Calculations on MgMnGa₂O₆ [R3] with r2SCAN+U and HSE06 yield a maximum thickness-shear electromechanical coupling coefficient k² of 2.2 %, a maximum effective transverse piezoelectric coefficient e31,f of 0.70 C/m2 and a maximum energy harvesting figure of merit of 4.7 GPa. With DFT-r2SCAN, we obtain for BiIn2IrO8 [Cmmm] an rms atomic displacement of bismuth per Cartesian direction at 0 K of 0.027 Å, an rms atomic displacement of indium per Cartesian direction at 0 K of 0.033 Å, an rms atomic displacement of iridium per Cartesian direction at 0 K of 0.025 Å and an rms atomic displacement of oxygen per Cartesian direction at 0 K of 0.057 Å. Calculations on HoMoB₄ [Pbam] (calculated at 600 K) with DFT-r2SCAN yield an a-axis κph within one 100 nm crystallite of 6.7 W/(m K), a lattice thermal conductivity along the b axis within a single 100 nm grain of 5.9 W/(m K) and a single-grain lattice thermal conductivity κl (c axis, 100 nm grain) of 7.0 W/(m K). Calculations on ordered CuGaTe₁.₅S₀.₅ [C2] with r2SCAN+rVV10 and r2SCAN (remark: signs depend on the cell's orientation) yield a piezoelectric constant e34 of -0.02 C/m2 and a piezoelectric constant e36 of -0.04 C/m2.